DFT results

We ran GGA-PBEsol on a neutral V_Ge center in ilmenite-type magnesium metagermanate (40-atom supercell) and found that its average outward relaxation of the first-neighbor shell around the defect is 0.234 Å and its maximum host-atom displacement Δr_max is 0.303 Å. We ran GGA-PBEsol on a neutral V_Si center in 2H-elemental silicon (36-atom supercell) and found that its average outward relaxation of the first-neighbor shell around the defect is -0.216 Å and its maximum host-atom displacement Δr_max is 0.349 Å. We ran GGA-PBE on a neutral B-on-C antisite (next to 2 C and 2 N) in BC2N (Pmm2) (32-atom cell) and found that its average outward relaxation of the first-neighbor shell around the defect is 0.049 Å and its maximum host-atom displacement Δr_max is 0.057 Å. When a neutral B-on-P antisite (next to 4 B) in AlB2P3 (P3m1) (24-atom cell) is calculated with GGA-PBE, the average outward relaxation of the first-neighbor shell around the defect is -0.146 Å and the maximum host-atom displacement Δr_max is 0.153 Å. When a neutral Be_Ge center in tetragonal Li₂Be₂GeS (P4mm, No. 99) (24-atom supercell) is calculated with GGA-PBE, the average outward relaxation of the first-neighbor shell around the defect is -0.080 Å and the maximum host-atom displacement Δr_max is 0.097 Å. When a neutral Si_Mo center in trigonal MoSi₃C₄ (P3m1, No. 156) (32-atom supercell) is calculated with GGA-PBEsol, the average outward relaxation of the first-neighbor shell around the defect is -0.145 Å and the maximum host-atom displacement Δr_max is 0.176 Å. When a neutral V_Ge center (site 6 of 6) in trigonal ordered Ge₀.₇₅Si₀.₂₅ (P3m1, No. 156) (32-atom supercell) is calculated with r²SCAN, the average outward relaxation of the first-neighbor shell around the defect is -0.145 Å and the maximum host-atom displacement Δr_max is 0.168 Å. We ran GGA-PBEsol on a neutral Ta_Co center in cubic ordered Ta₀.₅Nb₀.₅Co₂ (F-43m, No. 216) (24-atom supercell) and found that its average outward relaxation of the first-neighbor shell around the defect is 0.039 Å and its maximum host-atom displacement Δr_max is 0.112 Å. When a neutral Cu_Ag center in trigonal silver copper iodide AgCuI₂ (P3m1, No. 156) (36-atom supercell) is calculated with GGA-PBEsol, the average outward relaxation of the first-neighbor shell around the defect is -0.175 Å and the maximum host-atom displacement Δr_max is 0.242 Å. When a neutral V_Al center in tetragonal TiCo₂Al intermetallic (P4/mmm, No. 123) (32-atom supercell) is calculated with GGA-PBEsol, the average outward relaxation of the first-neighbor shell around the defect is -0.013 Å and the maximum host-atom displacement Δr_max is 0.118 Å. We ran GGA-PBEsol on a neutral vanadium-on-titanium antisite defect in tetragonal titanium vanadium oxide TiVO₄ (P-42₁m, No. 113) (24-atom supercell) and found that its average outward relaxation of the first-neighbor shell around the defect is -0.033 Å and its maximum host-atom displacement Δr_max is 0.096 Å. We ran GGA-PBEsol on a neutral V_Fe center in tetragonal FePtNi₆ intermetallic (P4/mmm, No. 123) (32-atom supercell) and found that its average outward relaxation of the first-neighbor shell around the defect is -0.022 Å and its maximum host-atom displacement Δr_max is 0.035 Å.